DFT results

[r2SCAN] ReCr2O6 (space group P4_2/mnm), (001)-oriented surface, 9.0 Å thin film: surface energy σ = 1.83 J/m²
[r²SCAN+rVV10] LaCoZn (space group P-62m), (10-10) surface, 6.1 Å film: surface energy σ = 1.36 J/m²
[HSE06] CaTi2WO8 (space group C2/m), (010) surface, 9.6 Å film: surface energy σ = 0.90 J/m²
[r2SCAN] HfAuCuZn (space group F-43m), (110)-oriented surface, 6.7 Å thin film: surface energy σ = 1.66 J/m²
[r2SCAN] scheelite SrWO4 (space group I4_1/a), (101)-oriented surface, 14.8 Å thin film: surface energy σ = 0.66 J/m²
[PET-OMat-S (machine-learned potential)] NbNi2Al3 (space group P4/mmm), (110)-oriented surface, 6.0 Å thin film: surface energy σ = 1.71 J/m²
[PET-OMat-S (machine-learned potential)] NiBi (space group Cmcm), (100)-oriented surface, 7.4 Å thin film: surface energy σ = 0.76 J/m²
[r2SCAN] Ag2In2Sn (space group P4/mbm), (100) surface, 4.1 Å film (remark: doubtful: it includes the strain energy of another functional's geometry): surface energy σ = 0.61 J/m²
[PBEsol] RhPt8Pd2 (space group C2/m), (001)-oriented surface, 5.9 Å thin film: surface energy σ = 2.19 J/m²
[PET-MAD-S 1.6 (machine-learned potential)] Tl2HgBr4 (space group C2/m), (001) surface, 22.2 Å film: surface energy σ = 0.08 J/m²
[LDA] HfTiNbSi6 (space group Imm2), (110)-oriented surface, 9.1 Å thin film (remark: doubtful: it includes the strain energy of another functional's geometry): surface energy σ = 1.76 J/m²
[r2SCAN] V3Mo4 (space group I4/mmm), (100) surface, 6.1 Å film: surface energy σ = 3.38 J/m²
[LDA] YScN2 (space group I4_1/amd), (110)-oriented surface, 6.6 Å thin film (remark: doubtful: it includes the strain energy of another functional's geometry): surface energy σ = 2.30 J/m²
[r²SCAN+D3(BJ)] CaGa2Sn (space group Pnma), (001)-oriented surface, 11.3 Å thin film: surface energy σ = 0.70 J/m²
[HSE06] LaNi4In6 (space group I-42m), (001)-oriented surface, 14.2 Å thin film (remark: doubtful: it includes the strain energy of another functional's geometry): surface energy σ = 1.37 J/m²
[vdW-DF2] Pd2CuAl (space group I4/mmm), (100) surface, 6.0 Å film (remark: doubtful: it includes the strain energy of another functional's geometry): surface energy σ = 1.09 J/m²
[r²SCAN+SOC] Ga2AlNAs2 (space group Cm), (010) surface, 5.6 Å film (remark: doubtful: it includes the strain energy of another functional's geometry): surface energy σ = 0.78 J/m²
[PBEsol] InAl3As3Sb (space group R3m), (11-20)-oriented surface, 8.4 Å thin film: surface energy σ = 0.61 J/m²
[LDA] Ag2SiS3 (space group Cmc2_1), (100)-oriented surface, 11.4 Å thin film (remark: doubtful: it includes the strain energy of another functional's geometry): surface energy σ = 0.22 J/m²
[r2SCAN] B5P2AsSb2 (space group R3m), (11-20) surface, 3.4 Å film: surface energy σ = 0.89 J/m²
[r2SCAN] Ga4AlP5 (space group R3m), (11-20) surface, 3.8 Å film: surface energy σ = 0.74 J/m²
[LDA] TiWN (space group I4_1md), (110)-oriented surface, 7.4 Å thin film (remark: doubtful: it includes the strain energy of another functional's geometry): surface energy σ = 3.33 J/m²
[r2SCAN] Ca2Pd6Ge3 (space group P-62m), (10-10) surface, 6.3 Å film: surface energy σ = 1.06 J/m²
[r²SCAN+rVV10] Zr3MnAl3Si2 (space group P-62m), (10-10)-oriented surface, 5.7 Å thin film: surface energy σ = 1.92 J/m²
[r2SCAN] SrVZnF6 (space group P312), (11-20)-oriented surface, 5.4 Å thin film: surface energy σ = 0.63 J/m²
[PBEsol] TiNb2Ru3 (space group P4/mmm), (110)-oriented surface, 6.4 Å thin film: surface energy σ = 2.55 J/m²
[r2SCAN] L12 Fe3Ga, (311)-oriented surface, 5.4 Å thin film: surface energy σ = 2.27 J/m²
[r2SCAN] SrCF (space group C2/m), (010)-oriented surface, 8.1 Å thin film: surface energy σ = 0.70 J/m²
[r2SCAN] FePt3 (space group I4/mmm), (100)-oriented surface, 5.8 Å thin film: surface energy σ = 2.14 J/m²
[vdW-DF2] Mg2Ga (space group P63/mmc), (0001) surface, 7.2 Å film: surface energy σ = 0.46 J/m²
[r2SCAN] CeOsSi3 (space group I4mm), (100)-oriented surface, 10.4 Å thin film: surface energy σ = 1.58 J/m²
[r2SCAN] AgCl (space group R3m), (11-20) surface, 6.3 Å film: surface energy σ = 0.12 J/m²